Simulation summary

Rb2HgZnF6 [Fm-3m] | PBE0 | volume: 16.3 Å3/atom
Mg2CdAs2 [Cm] | r2SCAN+rVV10 | E_form: -0.53 eV atom⁻¹